Simulation summary

compound  system  theory  remark  Et − Ev (+1/0), Ge [eV]  Et − Ev (0/-1), Ge [eV]  Et − Ev (0/-2), Ge [eV]  Et − Ev (-1/-2), Ge [eV]
an O vacancy near the interface of GeO2 on Ge(001)  0.9 Å into the amorphous GeO2 from interface 2, at a site bonded to 2 Ge  r2SCAN  one site in one model; one charge is only metastable; the same calculation in HSE06 missed its lab check  -1.89  1.54  0.97  0.41